Computed values

InGaZnO₄ (amorphous, quench rate = 3 K/ps), O atom (bonded to 2 In, 1 Ga and 1 Zn at 1.91 to 2.35 Å), pristine, quenched model 8 by HSE06 on r²SCAN geometries (remark: such values missed their lab check; a learned potential made the glass) => ¹⁷O QCC (C_Q) -3.01 MHz